According to r2SCAN, As on the Bi site (site 1 of 2) in BiO2 (Pnna) (1 in 16) has a lattice constant a of 5.737 Å, a lattice constant b of 12.07 Å, a lattice constant c of 5.092 Å, a mean distance from the doped site to its 6 nearest neighbours of 2.336 Å and a change in volume per atom of -1.298 %.
According to PBEsol, the (010) surface of LiMnF4 (P21/c) (9.3 Å film) has a largest spin moment on one atom of 3.331 μB.